Computed values

Sc2S3 [Fddd] / HSE06 / calculated least direct gap: 2.02 eV; vs measured: band gap = 2.8 eV
Hf8Ti16O47Te [Cm] / HSE06 / calculated band gap: 2.74 eV
Mg3ZnBe4Te8 [P1] / r2SCAN+rVV10 / calculated band gap: 2.53 eV
Hf20TlC16Sb8 [P-3m1] / r2SCAN+rVV10 / magnetic moment: 0.00 μB per atom
Sr4CoNi3B4N4 [P-42m] / r2SCAN / shear modulus: 66 GPa / Young's modulus: 167 GPa
CsZr2Au3Ga3 [P-6m2], non-spin-polarized / r2SCAN+rVV10 / density: 9.00 g/cm³ / cohesive energy: 4.21 eV/atom / states at Fermi level: 0.583 per eV per atom
Ca2YAu2O4Cl [P-3m1] / HSE06 / calculated band gap: 3.75 eV
PrTh5H3Se10 [P21/m] / r2SCAN / formation energy: -1.81 eV per atom
TiSeS [P21/m] / r2SCAN+rVV10 / shear modulus: 26 GPa / Young's modulus: 62 GPa
Mg4NbV4P15O48 [P1] / r2SCAN+U / calculated band gap with spin-orbit coupling: 1.54 eV
InGaO3 [R-3] / the study of doping limits (r2SCAN, against HSE06's band edges) / p-type doping limit above the valence-band top: 1.38 eV / n-type doping limit below the conduction-band bottom: -1.12 eV
Fe6AlGe [Pmmn], (001) surface, slab: large / r2SCAN / adsorption energy of O by r2SCAN: -0.82 eV
NiIr2Sn6 [Immm] / r2SCAN / volume: 21.0 Å³ per atom
K2Ti3Sb2Te2 [P-3m1] / r2SCAN+rVV10 / volume: 29.6 Å³ per atom
Ba2Ge2BN [Ama2] / r2SCAN+rVV10 / density: 4.98 g/cm³ / energy above competing phases: 25 meV/atom / cohesive energy: 4.89 eV/atom / states at Fermi level: 0.15 per eV per atom
U2Zr6P9 [P-31m] / r2SCAN / bulk modulus: 102 GPa